Fe3Pt13 [Amm2]
functional: DFT-r2SCAN
shear modulus: 69 GPa
Young's modulus: 189 GPa